First-principles data

SbO2(OH)·H2O (space group Pc) was studied in r2SCAN+rVV10, where its net magnetic moment μ equals 0.00 Bohr magnetons per atom.

NiIrAs2Se2 (space group Pc) was studied in r2SCAN, where its largest atomic magnetic moment equals 0.71 Bohr magnetons and its magnetic energy difference ΔE = E_other − EFM (lowest-energy other order) equals -14 meV per magnetic atom.

Within r2SCAN, CaMgAlPN4 (space group I-4) is found to have a net magnetic moment μ of 0.00 Bohr magnetons per atom.

CsCo20As6 (space group #8) was studied in r2SCAN (remark: the magnetic order is undecided), where its net magnetic moment μ equals 0.30 Bohr magnetons per atom.

Within DD-r2SCANH, calcio-olivine (Ca2SiO4) is found to have a calculated energy band gap of 7.88 eV.

Within r2SCAN+rVV10, CsIrGa4Ge2 (space group P4/mmm) is found to have a crystal density of 6.87 g/cm^3, an energy relative to competing phases of 97 meV atom⁻¹, a cohesive energy per atom of 3.79 eV per atom and a density of states at the Fermi level of 0.40 per eV per atom.

Within r2SCAN+rVV10, Ba2PtGeBN (space group #44) is found to have a cell volume per atom of 23.7 A^3/atom.

Within r2SCAN, WCrCo2B2 (space group #31) is found to have an E_f of -0.28 eV per atom.

Within r2SCAN, the (110) facet of pyrochlore Y2Mn2O7 (remark: may be polar) is found to have a surface energy of 1.57 J m-2.

Within r2SCAN, MnCoB2 (space group Amm2) is found to have a cell volume per atom of 8.2 A^3/atom.

Within r2SCAN, the point defect He_i in AcRu2P2 (space group #139) is found to have a change in total magnetic moment of the cell on adding one He atom of 0.00 Bohr magnetons.

Within r2SCAN, LiCa3SbO6 (space group R-3c) is found to have a cell volume per atom of 12.5 A^3/atom.

Within r2SCAN+rVV10, CaY2HfSe6 (space group #12) is found to have a crystal density of 5.31 g/cm^3, an energy relative to competing phases of 37 meV atom⁻¹ and a cohesive energy per atom of 5.37 eV per atom.

Within r2SCAN+rVV10, ordered Hg0.5Zn0.5Se (space group #122) is found to have a crystal density of 6.92 g/cm^3, an energy relative to competing phases of 17 meV atom⁻¹ and a cohesive energy per atom of 2.48 eV per atom.

AuIn11Si12Se36 (space group #5) was studied in HSE06+D3, where its calculated energy band gap equals 0.92 eV.

Hf3ZrO (space group Cm) was studied in r2SCAN, where its bulk elastic modulus equals 139 GPa.

Within r2SCAN, WSi2 (space group C222) is found to have an E_f of -0.27 eV per atom. Experiment gives WSi2 (tetragonal, I4/mmm) a formation enthalpy of -22.4 kcal/mol.

Within r2SCAN+rVV10, the (100) facet of PtTiS4 (space group #10) is found to have an ionization potential (IP) of 6.29 eV.

Within r2SCAN, KLaHf2Te2O12 (space group #147) is found to have a shear modulus of 34 GPa and a Young modulus of 88 GPa.

NaBr (space group #216) was studied in r2SCAN+rVV10, where its E_f equals -1.67 eV per atom. In the lab, NaBr (Fm-3m) shows a formation enthalpy of -1.86 eV/atom (298 K).

K18Ni10Sn11O40 (space group #1) was studied in r2SCAN+U, where its E_f equals -1.68 eV per atom.

The (001) surface of Ca2ErTaO6 (space group P21/c) was studied in HSE06, as a correction to r2SCAN (remark: from the mean of two faces 1.2 eV apart; about 1.1 eV more on a face of like energy; 4f levels left out), where its HSE06 electron affinity equals 0.67 eV and its HSE06 ionisation potential (IP) equals 6.41 eV.

Within r2SCAN, BaLa12Sn2TcO24 (space group #148) (remark: the magnetic order is undecided) is found to have a net magnetic moment μ of 0.03 Bohr magnetons per atom.

The point defect B_i in Th3Pt5 (space group #189) was studied in r2SCAN, where its Eb of one added B atom equals -0.13 eV, its partial atomic volume of a single added B atom equals 3.8 Å^3 and its change in total magnetic moment of the cell on adding one B atom equals 0.00 Bohr magnetons.